compound; space group; theory; result
MnGeCl4; C2/m; PBEsol+SOC; "largest spin moment on one atom 4.424 μB; largest orbital moment on one atom, in size 0.003 μB"
AlO7ScZn4; #194; HSE03; calculated band gap 3.40 eV